{"formula": "elemental silicon-I", "case": "Se_Si defect, charge +1, spin 1/2, about Td symmetry, nucleus: Si with 4 Si at 2.34 to 2.36 Å, 2.34 Å from the atom with the most spin, mean of 12 alike", "xc": "hybrid DFT (HSE06)", "remark": "the isotropic part lacks core polarization", "²⁹Si HFC Axx (principal value of smallest magnitude) [MHz]": 5.02, "²⁹Si principal hyperfine coupling constant (intermediate in magnitude) [MHz]": 5.03, "²⁹Si principal hyperfine coupling constant of largest magnitude [MHz]": 5.71}